DFT results

Formula, Case, Theory, Remark, Nuclear quadrupole coupling constant C_Q of ⁶⁷Zn [MHz]
amorphous InGaZnO₄ (a-InGaZnO₄), "Zn atom (bonded to 4 O; 3.97 Å from the defect) at an O vacancy (charge 0; the missing O was bonded to 1 In, 1 Ga and 1 Zn; nearest metals In at 1.4 Å, Ga at 1.6 Å, Zn at 2.3 Å, Zn at 2.8 Å and Zn at 3.0 Å)", HSE06 on r2SCAN geometries, such values missed their lab check; a learned potential made the glass, -28.0